{"formula": "ZnPbTi₄N₂", "sg": "P-6m2", "case": "biaxially strained by +1.6% in the (0001) plane", "xc": "r2SCAN+SOC", "density of states N(E) averaged over approximately EF ± 0.2 eV [states/eV per atom]": 0.574, "E_strained − E_unstrained [meV per atom]": 5.433, "half-trace of the in-plane stress tensor (compression negative) [GPa]": 4.060}
{"formula": "CrPt₅", "sg": "P4/mmm", "xc": "mBEEF", "density of states N(E) averaged over approximately EF ± 0.2 eV [states/eV per atom]": 1.130, "electron spin polarization in an energy window around EF [%]": 19.93, "largest atomic spin magnetic moment [μ_B]": 2.725}
{"formula": "Pt₂Ni₃B₂", "sg": "C2/m", "case": "at 1.5 gigapascals", "xc": "r2SCAN+rVV10", "density of states N(E) averaged over approximately EF ± 0.2 eV [states/eV per atom]": 0.452}
{"formula": "Fe4Ag3Pt2", "sg": "Imm2", "xc": "GGA-PBEsol", "density of states N(E) averaged over approximately EF ± 0.2 eV [states/eV per atom]": 0.823, "electron spin polarization in an energy window around EF [%]": -61.25, "largest atomic spin magnetic moment [μ_B]": 2.832}
{"formula": "Cu4Al3", "sg": "Immm", "xc": "optPBE-vdW", "density of states N(E) averaged over approximately EF ± 0.2 eV [states/eV per atom]": 0.179}
{"formula": "Co₄AgIr", "sg": "P4/mmm", "xc": "mBEEF", "density of states N(E) averaged over approximately EF ± 0.2 eV [states/eV per atom]": 0.895, "electron spin polarization in an energy window around EF [%]": -41.88, "largest atomic spin magnetic moment [μ_B]": 1.934}
{"formula": "Hf (hafnium)", "sg": "R-3m", "xc": "GGA-PBEsol", "density of states N(E) averaged over approximately EF ± 0.2 eV [states/eV per atom]": 1.027, "mean Fermi speed [10⁵ m/s]": 3.699}
{"formula": "Y2Ni2Ga3", "sg": "C2/m", "xc": "GAM", "density of states N(E) averaged over approximately EF ± 0.2 eV [states/eV per atom]": 0.677}
{"formula": "Ca₂PtAu", "sg": "Amm2", "xc": "r²SCAN", "density of states N(E) averaged over approximately EF ± 0.2 eV [states/eV per atom]": 0.332, "mean Fermi speed [10⁵ m/s]": 7.095}
{"formula": "IrB (iridium monoboride)", "sg": "Cmcm", "case": "biaxially strained by -1.5% in the (010) plane", "xc": "r²SCAN", "density of states N(E) averaged over approximately EF ± 0.2 eV [states/eV per atom]": 0.129, "E_strained − E_unstrained [meV per atom]": 10.04, "half-trace of the in-plane stress tensor (compression negative) [GPa]": -9.584}
{"formula": "NbAl₅", "sg": "R32", "xc": "GGA-PBEsol", "density of states N(E) averaged over approximately EF ± 0.2 eV [states/eV per atom]": 0.242, "modulus of rigidity (Hill average) [GPa]": 84.96, "E_Hill [GPa]": 203.2, "C11 [GPa]": 201.7, "C12 [GPa]": 52.15, "C13 [GPa]": 58.96}
{"formula": "SnCdZn2O4", "sg": "P3m1", "xc": "PBEsol+D3(BJ)", "density of states N(E) averaged over approximately EF ± 0.2 eV [states/eV per atom]": 0.083}
{"formula": "AgSn", "sg": "Pm-3m", "xc": "PBEsol+D3(BJ)", "density of states N(E) averaged over approximately EF ± 0.2 eV [states/eV per atom]": 0.366, "mean Fermi speed [10⁵ m/s]": 11.79}
{"formula": "InGaNSb", "sg": "P3m1", "case": "at 6 GPa", "xc": "optB88-vdW", "density of states N(E) averaged over approximately EF ± 0.2 eV [states/eV per atom]": 0.291}
{"formula": "Hf₃SSeTe₄", "sg": "P3m1", "case": "biaxially strained by -0.8% in the (0001) plane", "xc": "HSE06+D3(BJ)", "density of states N(E) averaged over approximately EF ± 0.2 eV [states/eV per atom]": 0.102}
{"formula": "Nb₄W₅", "sg": "I4/mmm", "case": "uniaxial [110] strain of +2.4%", "xc": "r²SCAN", "density of states N(E) averaged over approximately EF ± 0.2 eV [states/eV per atom]": 0.567, "E_strained − E_unstrained [meV per atom]": 5.686, "uniaxial stress (tension positive) [GPa]": 4.748}
{"formula": "MnPd₂Co", "sg": "I4/mmm", "xc": "HSE12", "density of states N(E) averaged over approximately EF ± 0.2 eV [states/eV per atom]": 0.297, "electron spin polarization in an energy window around EF [%]": -38.69, "largest atomic spin magnetic moment [μ_B]": 4.312}
{"formula": "Cr₃Ge", "sg": "Fm-3m", "xc": "LDA+SOC", "density of states N(E) averaged over approximately EF ± 0.2 eV [states/eV per atom]": 1.123, "largest atomic spin magnetic moment [μ_B]": 0.000}
{"formula": "Pu4As3P", "sg": "Pm-3m", "case": "+0.5% biaxial strain in the (001) plane", "xc": "GGA-PBEsol", "density of states N(E) averaged over approximately EF ± 0.2 eV [states/eV per atom]": 3.579, "electron spin polarization in an energy window around EF [%]": 97.65, "largest atomic spin magnetic moment [μ_B]": 4.636, "E_strained − E_unstrained [meV per atom]": 1.007, "half-trace of the in-plane stress tensor (compression negative) [GPa]": 1.197}
{"formula": "Ge₃S₄Te₂", "sg": "P3m1", "case": "+1% biaxial (0001) strain at constant perpendicular cell length", "xc": "HSE06+D3(BJ)", "density of states N(E) averaged over approximately EF ± 0.2 eV [states/eV per atom]": 0.394}
{"formula": "LaAu4Al3", "sg": "P4/mmm", "case": "on the lattice of LaAu4Ga3", "xc": "DFT-LDA", "remark": "doubtful", "density of states N(E) averaged over approximately EF ± 0.2 eV [states/eV per atom]": 0.529}
{"formula": "Sr₂HfTiSe₆", "sg": "P4mm", "case": "at 0.5 gigapascals", "xc": "SCAN", "density of states N(E) averaged over approximately EF ± 0.2 eV [states/eV per atom]": 0.143}
{"formula": "Ti₅Si", "sg": "Cmmm", "case": "at 5 gigapascals", "xc": "N12", "remark": "doubtful: it relaxed to a cell whose proportions differ from the given one's by over 8%", "density of states N(E) averaged over approximately EF ± 0.2 eV [states/eV per atom]": 1.341}
{"formula": "hexagonal titanium diboride", "xc": "rVV10", "density of states N(E) averaged over approximately EF ± 0.2 eV [states/eV per atom]": 0.138}